Simulation summary

When La3InGa [Fmmm, no. 69] is calculated with PBEsol, the density of electronic states g(E) within roughly 0.4 eV on either side of the Fermi level is 0.907 states/eV per atom.

When HfAsP [P4/nmm, no. 129] is calculated with SevenNet-l3i5 (machine-learned potential), the formation energy is -0.87 eV/atom.

We ran HSE06 on BeZn2STe2 [P6_3mc, no. 186] and found that its calculated smallest direct gap is 1.460 eV and its hole effective mass (harmonic mean over directions) is 0.319 m_0.

When Fe3CoNi [R3m] is calculated with PET-OMat-S (machine-learned potential) (remark: not the ground state), the formation energy is 0.05 eV/atom.